First-principles data

orthorhombic Mn-Ni compound MnNi5 in Cmmm; r2SCAN; longest distance from Mn to its first shell of neighbours: 2.519 Å
orthorhombic V-Mo-Mn-Cr compound V6Mo3MnCr2 in Cmmm, +2.4% [010] uniaxial strain; r2SCAN; longest distance from Mn to its first shell of neighbours: 2.571 Å; mean transverse strain: -0.907 %
FeB-type MnB in Pnma, +2% biaxial strain in the (100) plane; r2SCAN; longest distance from Mn to its first shell of neighbours: 2.266 Å; strain normal to the (100) plane: -1.560 %